crystal; symmetry; case; method; remark; result
zinc-blende AsGa; -; Li interstitial defect, charge +1, no free-carrier scattering, 1e20 defects/cm³; HSE06 (partly with r2SCAN force constants) + T-matrix and Boltzmann transport; "the same calculation in r2SCAN missed its lab check on dopants that give free carriers; the defect's scattering is probably a little low"; "average phonon-defect scattering rate at 0.5 THz 0.0020 ns⁻¹; average phonon-defect scattering rate at 1 THz 0.049 ns⁻¹; average phonon-defect scattering rate at 1.5 THz 0.48 ns⁻¹; average phonon-defect scattering rate at 2 THz 6.0 ns⁻¹; average phonon-defect scattering rate at 3 THz 29 ns⁻¹; average phonon-defect scattering rate at 4 THz 4.4 ns⁻¹"
α-Al2O3; R-3c; Hf dopant on an Al site, neutral, 1 unpaired electron, 1e20 defects/cm³; PBEsol (partly with r2SCAN force constants) + T-matrix and Boltzmann transport; "the same calculation in r2SCAN missed its lab check; leaves out scattering by the defect's spin or reorientation; the force constants are rough; sensitive to a small gap between the defect's levels"; "average phonon-defect scattering rate at 2 THz 6.5 ns⁻¹; average phonon-defect scattering rate at 3 THz 300 ns⁻¹; average phonon-defect scattering rate at 4 THz 310 ns⁻¹; average phonon-defect scattering rate at 6 THz 75 ns⁻¹; average phonon-defect scattering rate at 8 THz 89 ns⁻¹; average phonon-defect scattering rate at 12 THz 130 ns⁻¹"
4H-SiC; P63mc; V on C's site, 4H polytype, quasi-cubic (k) C site, neutral, 3 unpaired electrons, V relaxed off the site, like an interstitial beside a vacancy, 1e20 defects/cm³; HSE06 (partly with r2SCAN force constants) + T-matrix and Boltzmann transport; "the same calculation in r2SCAN missed its lab check; leaves out scattering by the defect's spin or reorientation; from a small supercell, whose images affect the defect strongly"; "average phonon-defect scattering rate at 2 THz 0.45 ns⁻¹; average phonon-defect scattering rate at 3 THz 2.8 ns⁻¹; average phonon-defect scattering rate at 4 THz 13 ns⁻¹; average phonon-defect scattering rate at 6 THz 210 ns⁻¹; average phonon-defect scattering rate at 8 THz 240 ns⁻¹; average phonon-defect scattering rate at 12 THz 180 ns⁻¹"
rutile O2Sn; P4_2/mnm; F dopant on an O site, charge +1, no free-carrier scattering, 1e20 defects/cm³; HSE06 (partly with r2SCAN force constants) + T-matrix and Boltzmann transport; "the same calculation in r2SCAN missed its lab check on dopants that give free carriers; the defect's scattering is probably a little low"; "average phonon-defect scattering rate at 1.5 THz 0.21 ns⁻¹; average phonon-defect scattering rate at 2 THz 0.87 ns⁻¹; average phonon-defect scattering rate at 3 THz 8.6 ns⁻¹; average phonon-defect scattering rate at 4 THz 15 ns⁻¹; average phonon-defect scattering rate at 6 THz 34 ns⁻¹; average phonon-defect scattering rate at 8 THz 47 ns⁻¹"
diamond cubic Si; -; F at a substitutional site, charge +1, F relaxed off the site, no free-carrier scattering, 1e20 defects/cm³; HSE06 (partly with r2SCAN force constants) + T-matrix and Boltzmann transport; "the same calculation in r2SCAN missed its lab check on dopants that give free carriers; from a small supercell, whose images affect the defect strongly; rough, as an atom is too loosely held to be harmonic; rough, as it relaxed to another structure than r2SCAN's; that move may be an artifact of one k-point; rough, as its distortion may be an artifact of one k-point"; "average phonon-defect scattering rate at 1 THz 82 ns⁻¹; average phonon-defect scattering rate at 1.5 THz 71 ns⁻¹; average phonon-defect scattering rate at 2 THz 39 ns⁻¹; average phonon-defect scattering rate at 3 THz 180 ns⁻¹; average phonon-defect scattering rate at 4 THz 190 ns⁻¹; average phonon-defect scattering rate at 6 THz 190 ns⁻¹"
wurtzite GaN; -; Zn dopant on a Ga site, charge -1, no free-carrier scattering, 1e20 defects/cm³; PBEsol (partly with r2SCAN force constants) + T-matrix and Boltzmann transport; "the same calculation in r2SCAN missed its lab check on dopants that give free carriers; the defect's scattering is probably a little low"; "average phonon-defect scattering rate at 1 THz 0.014 ns⁻¹; average phonon-defect scattering rate at 1.5 THz 0.067 ns⁻¹; average phonon-defect scattering rate at 2 THz 0.21 ns⁻¹; average phonon-defect scattering rate at 3 THz 1.4 ns⁻¹; average phonon-defect scattering rate at 4 THz 13 ns⁻¹; average phonon-defect scattering rate at 6 THz 23 ns⁻¹"
beta-Ga2O3; C2/m; C dopant on a Ga site, tetrahedral Ga site, charge +1, C relaxed off the site, no free-carrier scattering, 1e20 defects/cm³; PBEsol (partly with r2SCAN force constants) + T-matrix and Boltzmann transport; "the same calculation in r2SCAN missed its lab check on dopants that give free carriers; the defect's scattering is probably a little low"; "average phonon-defect scattering rate at 1.5 THz 3.9 ns⁻¹; average phonon-defect scattering rate at 2 THz 13 ns⁻¹; average phonon-defect scattering rate at 3 THz 74 ns⁻¹; average phonon-defect scattering rate at 4 THz 83 ns⁻¹; average phonon-defect scattering rate at 6 THz 130 ns⁻¹"
cubic AsB; -; La dopant on a B site, neutral, La relaxed off the site, 1e20 defects/cm³; r2SCAN + T-matrix and Boltzmann transport; "this method missed its lab check; rough, as an atom is too loosely held to be harmonic; its structure depends on the supercell's size"; "average phonon-defect scattering rate at 1.5 THz 14 ns⁻¹; average phonon-defect scattering rate at 2 THz 9.7 ns⁻¹; average phonon-defect scattering rate at 3 THz 110 ns⁻¹; average phonon-defect scattering rate at 4 THz 140 ns⁻¹; average phonon-defect scattering rate at 6 THz 99 ns⁻¹; average phonon-defect scattering rate at 8 THz 100 ns⁻¹"
zinc-blende AlP; -; Mo dopant on an Al site, charge +1, 2 unpaired electrons, no free-carrier scattering, 1e20 defects/cm³; PBEsol (partly with r2SCAN force constants) + T-matrix and Boltzmann transport; "the same calculation in r2SCAN missed its lab check on dopants that give free carriers; the defect's scattering is probably a little low; leaves out scattering by the defect's spin or reorientation"; "average phonon-defect scattering rate at 1 THz 0.40 ns⁻¹; average phonon-defect scattering rate at 1.5 THz 2.9 ns⁻¹; average phonon-defect scattering rate at 2 THz 20 ns⁻¹; average phonon-defect scattering rate at 3 THz 130 ns⁻¹; average phonon-defect scattering rate at 4 THz 81 ns⁻¹; average phonon-defect scattering rate at 6 THz 64 ns⁻¹"
2H-AlN; -; Ca dopant on an Al site, charge -1, no free-carrier scattering, 1e20 defects/cm³; PBEsol (partly with r2SCAN force constants) + T-matrix and Boltzmann transport; "the same calculation in r2SCAN missed its lab check on dopants that give free carriers; the defect's scattering is probably a little low"; "average phonon-defect scattering rate at 2 THz 0.95 ns⁻¹; average phonon-defect scattering rate at 3 THz 8.7 ns⁻¹; average phonon-defect scattering rate at 4 THz 110 ns⁻¹; average phonon-defect scattering rate at 6 THz 130 ns⁻¹; average phonon-defect scattering rate at 8 THz 90 ns⁻¹; average phonon-defect scattering rate at 12 THz 53 ns⁻¹"
zincite (OZn); -; In dopant on a Zn site, charge +1, no free-carrier scattering, 1e20 defects/cm³; PBEsol (partly with r2SCAN force constants) + T-matrix and Boltzmann transport; "the same calculation in r2SCAN missed its lab check on dopants that give free carriers; the defect's scattering is probably a little low; the longest shear waves are probably too slow"; "average phonon-defect scattering rate at 0.5 THz 0.020 ns⁻¹; average phonon-defect scattering rate at 1 THz 0.36 ns⁻¹"
c-BN; -; V_B, charge -3, no free-carrier scattering, 1e20 defects/cm³; r2SCAN + T-matrix and Boltzmann transport; "this method missed its lab check on dopants that give free carriers; the defect's scattering is probably a little low; a lower structure may have been missed; this charge state may not be the stable one"; "average phonon-defect scattering rate at 3 THz 0.15 ns⁻¹; average phonon-defect scattering rate at 4 THz 0.48 ns⁻¹; average phonon-defect scattering rate at 6 THz 2.5 ns⁻¹; average phonon-defect scattering rate at 8 THz 8.5 ns⁻¹; average phonon-defect scattering rate at 12 THz 61 ns⁻¹; average phonon-defect scattering rate at 16 THz 150 ns⁻¹"